DFT results

When Pb_In (site 1 of 3) in In5GaSb6 in Pmm2 (1 of 20 replaced) is calculated with mBEEF (remark: doubtful: it includes the strain energy of another functional's geometry), the energy of substitution is 0.72 eV.
We ran DFT (PBEsol) on a neutral In vacancy in InAlPSb in Pmc21 (32-atom cell) and found that its calculated occupied-unoccupied gap is 0.000 eV.
We ran hybrid DFT (HSE06) on catangasite (Ca3Ga3Si2TaO14) and found that its calculated largest energy gap near the Fermi level is 5.881 eV and its calculated occupied-unoccupied gap is 5.881 eV.
When Co2AuSe4 in I4_1/amd is calculated with SG4, the average DOS within approximately ±0.4 eV of the Fermi level is 0.459 states/eV per atom.
We ran DFT (r2SCAN) on In2Ga2NAs3 in Pmm2 and found that its unit-cell parameter a is 3.980 Å, its b is 7.942 Å, its lattice constant c is 5.557 Å, its D_calc is 5.747 g/cm³, its mean distance to the closest neighbouring atom is 2.287 Å and its mean nearest-neighbour distance of Ga is 1.997 Å.
When Cr_Ti in Ti2AlC MAX phase in P6_3/mmc (1 of 16 replaced) is calculated with hybrid DFT (HSE06), the energy of substitution is 2.58 eV.
We ran DFT (PBEsol) on TaTiCo4Al10 in C2/m and found that its formation energy is -0.17 eV per atom.
When the (100) surface of TaRuRhGa in I-4m2 (8.2 Å film) is calculated with HISS (remark: doubtful: it includes the strain energy of another functional's geometry), the surface energy is 2.89 J m-2.
When neutral V_Ag (site 1 of 2) in Au12Ag3Zn in P4/mmm (supercell size: 32 atoms) is calculated with BEEF-vdW, the average DOS within approximately ±0.4 eV of the Fermi level is 0.286 states/eV per atom.
We ran hybrid DFT (HSE06) on the Ta2RuSi2 (1 0 0) surface in C2/m (d_slab = 8.6 Å) and found that its calculated Eg is 0.00 eV.
We ran r²SCAN+D3(BJ) on Os3O6BrCl5 in Fmm2 and found that its average volume per atom is 19.3 Å³/atom.
We ran DFT (PBEsol) on Y3RhIn2Al3 in P31m and found that its average DOS within approximately ±0.4 eV of the Fermi level is 0.445 states/eV per atom.
When the Mg2AuSn (1 1 0) surface in P4/mmm (d_slab = 9.2 Å) is calculated with hybrid DFT (HSE06), the vacuum work function is 3.72 eV.
When the PtAg2Cu4 (11-20) surface in R3m (d_slab = 4.1 Å) is calculated with rev-vdW-DF2, the vacuum work function is 4.79 eV.
We ran PET-OMat-S (machine-learned potential) on TiRh2Fe in C2/m and found that its arithmetic mean of the Voigt and Reuss shear moduli is 83.71 GPa, its E_VRH is 214.8 GPa, its single-crystal elastic constant C11 is 226.5 GPa, its single-crystal elastic constant C12 is 106.6 GPa, its single-crystal elastic constant C13 is 138.2 GPa and its single-crystal elastic constant C33 is 288.9 GPa.
When Na_Mg (site 1 of 2) in Mg3In2Ge3N8 in P-4 (1 of 6 replaced) is calculated with r²SCAN+D3(BJ)-ATM, the energy of substitution is 3.11 eV.